First-principles data

formula  case  theory  remark  wavefunction weight on layer 1 from the bottom at the conduction band edge E_c [%]  wavefunction weight on layer 2 from the bottom at the conduction band edge E_c [%]  wavefunction weight on layer 3 from the bottom at the conduction band edge E_c [%]  wavefunction weight on layer 4 from the bottom at the conduction band edge E_c [%]
a 4-layer stack of GaSe in AbbA BaaB AccA CaaC stacking  sites lettered from the bottom, anions in capitals  rev-vdW-DF2 with spin-orbit coupling  not checked against measurements  22  30  28  20